Computed values

A Zn atom (bonded to 4 O; 3.71 Å from the defect) at interstitial H (charge -1; as a hydroxyl; nearest metals Zn at 2.3 Å, Ga at 2.4 Å, Zn at 2.6 Å, Ga at 2.7 Å and Zn at 2.7 Å) in amorphous InGaZnO4 (a-InGaZnO4) was studied in LAK on r2SCAN geometries (remark: such values missed their lab check; a learned potential made the glass; the structure isn't a minimum in HSE06; it may ionize in a larger cell; metals trap two of the electrons, and in HSE06 such forms are almost never as stable as charge +1; includes a lasting rearrangement of the glass), where its C_Q (e²qQ/h) of ⁶⁷Zn equals 20.9 MHz.